First-principles data

HSE06 on r2SCAN geometries run on a-InZnO (In:Zn = 1:1), O atom (bonded to 4 In; 2.67 Å from the defect) at an O vacancy holding two H (charge +2; as one H on metal and a hydroxyl; the missing O was bonded to 4 In; nearest metals In at 2.0 Å, In at 2.1 Å, In at 2.4 Å, In at 2.6 Å and In at 3.5 Å) (remark: such values missed their lab check; a learned potential made the glass) finished: ¹⁷O quadrupole coupling constant (C_Q) = 2.30 MHz
rev-vdW-DF2//r2SCAN+rVV10 run on Cl-adsorbed TiN(100) (θ = 8.4 Cl/nm², initially adsorbate-free surface), reaction Cl(g) → Cl(surface), 0.71 nm² cell (remark: not checked against measurements) finished: average reaction energy from zero to this coverage = -3.47 eV
HSE06 ΔSCF on r2SCAN geometries run on monoclinic hafnium(IV) oxide [P2₁/c, no. 14], F_O–S_O, charge +1, on the O site with 3 Hf at 2.04 to 2.14 Å, atom: F with 3 Hf at 2.19 to 2.32 Å, 5 O at 2.47 to 2.71 Å and 1 S at 2.65 Å, part of the defect (remark: such values missed their lab check, which had only other elements) finished: F 1s BE shift referenced to the fluorine-on-oxygen defect with charge +1 = -0.55 eV
r2SCAN+rVV10 run on bare Ru(0001), reaction C4H9S* + H2O → BuSH + OH* at a full inhibitor layer of butanethiol (bound by BuSH → C4H9S* + ½ H2; 5.7 per nm²), 1.57 nm² cell finished: H–S separation at the saddle point for the bond that forms = 1.37 Å, O–H separation at the saddle point for the bond that breaks = 1.80 Å, smallest of the 3 scissile sulfur–ruthenium bond distances at the transition state = 2.29 Å, longest of the 3 scissile S–Ru bond lengths in the TS geometry = 2.94 Å, lower bound on the imaginary frequency of the transition state = 163 cm^-1, ZPE(TS) − ZPE(separated reactants) = 0.03 eV
r2SCAN run on wurtzite Al₀.₇₅Sc₀.₂₅N with silicon substituted on 18.8% of cation sites and a compensating cation-vacancy concentration of 6.25% of cation sites, stress-free, one quasi-random Al24Sc12Si9N48 cell, single domain (remark: the same calculation in r2SCAN+rVV10 missed its lab check) finished: d33 piezoelectric coefficient = 19.7 pm/V, d31 piezoelectric coefficient = -6.3 pm/V, d15 piezoelectric coefficient = -1.7 pm/V, d33,f of a substrate-clamped film along the c axis = 12.91 pm/V
r2SCAN with a full core hole run on amorphous indium gallium zinc oxide with an atomic ratio of In:Ga:Zn = 5:1:3, O atom (of a hydroxyl; neighbours In at 2.18 Å (which has 6 O), In at 2.20 Å (5 O), Zn at 2.33 Å (5 O); H at 0.983 Å; 0.98 Å from the defect) at interstitial H (charge +1; as a hydroxyl; nearest metals In at 2.5 Å, In at 2.7 Å, Zn at 2.8 Å, In at 2.9 Å and In at 3.0 Å), 1 eV broadening, energy scale calibrated to ZnO's measured peak (remark: not checked against measurements; a learned potential made the glass) finished: maximum cross-section σ_max of the 1st of 3 O K-edge absorption peaks = 1.03 Mb, O K-edge XAS peak cross-section (peak 2 of 3) = 1.04 Mb, peak absorption cross section σ_peak at the oxygen K edge (3rd peak out of 3) = 0.95 Mb
LAK on r2SCAN geometries run on amorphous InGaZnO4 of low density (5.53 g/cm³), Ga atom (bonded to 4 O; 3.35 Å from the defect) at interstitial H (charge -1; as H on metal; nearest metals Zn at 1.7 Å, In at 1.9 Å, Zn at 3.0 Å, Ga at 3.3 Å and Ga at 3.5 Å) (remark: such values missed their lab check; a learned potential made the glass; usually not the lowest form at this charge) finished: ⁷¹Ga QCC (C_Q) = -22.0 MHz
RPBE-D3//r2SCAN+rVV10 run on P(NMe2)3 adsorbed on hydroxylated α-Al2O3(0001), with 15.3 bridging OH per nm², coverage 0.73 per nm², intact (remark: not checked against measurements) finished: energy of adsorption, negative when adsorption is favorable = -0.87 eV
r2SCAN run on amorphous Ga-Zn oxide (Ga:Zn = 5:1), O atom (neighbours Ga at 1.87 Å (which has 4 O), Ga at 1.91 Å (4 O), Ga at 2.07 Å (5 O); H at 2.00 Å; 2.0 Å from the defect) at interstitial H (charge 0; as H on metal; nearest metals Ga at 2.0 Å, Ga at 2.1 Å, Ga at 2.3 Å, Ga at 2.5 Å and Ga at 3.0 Å) (remark: a learned potential made the glass; this form is never the stable one in HSE06) finished: local s spin magnetization inside the PAW sphere = 0.007 electrons, p contribution to the atom's net spin in its projector augmented-wave (PAW) sphere = 0.143 electrons
PBE0-D3(BJ)//ωB97X-D3(BJ) run on gas-phase dissociative ionization e⁻ + MoCpF2 → MoCpF + F⁺ + 2 e⁻ (remark: not checked against measurements; a ground state's spin is unsure) finished: thermochemical onset at 0 K = 22.17 eV
LAK on r2SCAN geometries run on amorphous indium gallium zinc oxide with an atomic ratio of In:Ga:Zn = 2:1:2, Zn atom (bonded to 4 O; 3.80 Å from the defect) at an O vacancy (charge 0; the missing O was bonded to 3 In and 1 Ga; nearest metals Ga at 1.8 Å, In at 2.0 Å, In at 2.4 Å, In at 2.5 Å and Ga at 3.5 Å) (remark: such values missed their lab check; a learned potential made the glass) finished: zinc-67 quadrupolar coupling C_Q = 25.0 MHz
r2SCAN run on an SnS-type monolayer of GeS, at -2% strain along the armchair axis with the other axis held, uniform polarization reversal at fixed lattice (remark: not checked against measurements) finished: activation barrier for polarization switching = 603.77 meV per 4-atom cell
PW6B95-D3(BJ)//ωB97X-D3(BJ) run on gas-phase reaction Hf(CH3O)(MeCp)2(CH3) + cyclo[NHSiH2NHSiH2] → Hf(NHSiH2NHSiH2OCH3)(MeCp)2(CH3), second reactant: a molecular model of a silazane ring of two Si; surface modeled: silicon nitride (remark: not checked against measurements; a structure keeps a stray imaginary mode) finished: relative enthalpy ΔH of the singlet TS in step 1 of 2 at 298 K (separated reactants as zero) = -15.6 kJ/mol
HSE06 on r2SCAN geometries run on amorphous indium gallium zinc oxide with an atomic ratio of In:Ga:Zn = 4:2:3, O atom (bonded to 2 In and 1 Zn; 3.88 Å from the defect) at interstitial H (charge +1; as a hydroxyl; nearest metals Zn at 2.3 Å, Zn at 2.4 Å, In at 2.7 Å, In at 2.8 Å and Ga at 2.9 Å) (remark: such values missed their lab check; a learned potential made the glass; the structure isn't a minimum in HSE06; includes a lasting rearrangement of the glass) finished: ¹⁷O quadrupole coupling constant (C_Q) = 6.14 MHz
r2SCAN+rVV10 run on rutile TiO2 with 2 Al for Ti and 1 O vacancy in 24 formula units, lowest arrangement found, stress-free, space group Amm2, the ideal rutile cell's axes a ≤ b (remark: this method missed its lab check; functionals disagree on whether it's polar; the cell is polar, so this may be a frozen ferroelectric's response; undoped rutile TiO2 comes out much too soft) finished: wavenumber of the soft transverse optical phonon polarised along a = 75 cm^-1, frequency of the soft mode polarized along b = 75 cm^-1, soft-mode frequency along the c axis = 58 cm^-1, fractional soft-mode contribution to ε_ion along a = 0.15, soft-mode share of the b-axis lattice permittivity = 0.15, soft-mode fraction of the ionic dielectric constant along c = 0.59
r2SCAN run on amorphous indium gallium zinc oxide with an atomic ratio of In:Ga:Zn = 2:1:3, Ga atom (bonded to 4 O; 3.61 Å from the defect) at an O vacancy holding two H (charge 0; as two H on metals; the missing O was bonded to 1 In and 2 Zn; nearest metals Zn at 2.2 Å, In at 2.2 Å, Zn at 2.4 Å, In at 2.9 Å and Zn at 3.2 Å) (remark: such values missed their lab check; a learned potential made the glass) finished: ⁷¹Ga QCC (C_Q) = 13.4 MHz, asymmetry parameter η of the electric field gradient tensor = 0.37
r2SCAN+rVV10 run on slab model of the tetragonal ZrO₂ (101) surface (P42/nmc, free-standing, 5 cation layers), indexed on a 3.6 × 3.6 × 5.2 Å cell, with 1 × (O replaced by 2 Cl) on each face per 45 Å² cell (remark: not checked against measurements) finished: surface energy γ (mean of both faces, relative to the crystal and free HCl and H2O at 0 K) = 0.67 J m-2, E − E_ref (ref.: bulk monoclinic P21/c with isolated HCl and H₂O at 0 K) = 250.4 meV per cation, energy of the parent bulk crystal relative to the bulk monoclinic (P21/c) phase = 60.9 meV per cation, oxygen-to-chlorine substitution energy of the bare film per O replaced by 2 Cl (reactant HCl, byproduct H₂O, negative if favorable) = -2.251 eV, vacuum-level difference ΔE_vac between the two sides (absolute value) = 0.00 eV, shift in bulk-based ionization potential from the bare-slab value (averaged over both surfaces) = 1.11 eV
ωB97M-V/C-PCM//B3LYP-D4 run on aqueous cleavage of the Si-O bond of Si(OH)-O at a corner of the prism Si6O9, on the edge between its two triangles, whose other corners bear H (a cluster model of SiO2) by OH⁻, 3 further explicit waters, etchant at 1 mol/L, associative path (remark: this method missed its lab check) finished: effective activation Gibbs energy at 25 °C (maximum rise above the lowest preceding minimum, reactants included) = 63.7 kJ/mol, log10 of the reaction rate per bond in 1/s from the Eyring equation at 25 °C with 1 M etchant = 1.6
r2SCAN+rVV10//rev-vdW-DF2 run on the reaction Rh(cod)* → Rh(cyclo[CH2CH2CHCHCH2CHCHCH])* + H* on Rh(111), cod: 1,5-cyclooctadiene (remark: the same calculation in rev-vdW-DF2 missed its lab check; the slab's lower magnetic state isn't used) finished: forward activation barrier from the adsorbed reactant = 0.90 eV
RPBE//rev-vdW-DF2 run on CH₃O adsorbed at the (011) face of PtSi with Si termination (axis convention b < a < c) (remark: the same calculation in rev-vdW-DF2 missed its lab check) finished: formation energy relative to CH₄(g), H₂O(g) and H₂(g) = 0.09 eV
ωB97M-V without VV10//ωB97X-D3(BJ) run on gaseous HfCl4(OH2), name: aquatetrachlorohafnium finished: permanent electric dipole moment = 4.71 D
ωB97M-V/SMD//B3LYP-D4 run on In-As bond breaking by HBr(aq) in InAs modeled as an In(OH)₂(H₂O)-AsH₂ cluster, 3 further explicit waters, etchant at 1 mol/L, its parts already together, a path on which the metal first binds the new group (remark: this method missed its lab check; the metal has fewer neighbors than in many solids, so may react far more easily than its film; the metal may hold too few waters; ωB97M-V's barriers on metals are below measured ones) finished: contribution of the gas-phase electronic energy to Δ‡G at T = 25 °C = 140.3 kJ/mol, implicit-solvent correction to the activation free energy at 25 °C = -32.4 kJ/mol, ZPE correction to the activation free energy at 25 °C = -11.1 kJ/mol, thermal enthalpy contribution to the Gibbs free energy of activation at 25 °C = -4.0 kJ/mol, entropy correction (-TΔS) to the Gibbs activation energy at 25 °C = 9.9 kJ/mol
B2GP-PLYP-D3(BJ)//ωB97X-D3(BJ) run on gaseous Mo(cod)(CO), name: carbonyl(1,5-cyclooctadiene)molybdenum (remark: not checked against measurements) finished: vertical ionisation energy (VIE) = 6.31 eV, adiabatic ionisation energy = 5.96 eV
scalar-relativistic ωB97M-V run on isolated neutral Ca–Zn diatomic system, lowest electronic state found, relative to the separate atoms (remark: not checked against measurements) finished: pair potential V(r) at r = 1.8 Å = 6.443 eV, pair potential V(r) at r = 2 Å = 3.945 eV, pair potential V(r) at r = 2.2 Å = 2.532 eV, pair potential V(r) at r = 2.4 Å = 1.500 eV, pair potential V(r) at r = 2.6 Å = 0.828 eV, pair potential V(r) at r = 2.8 Å = 0.430 eV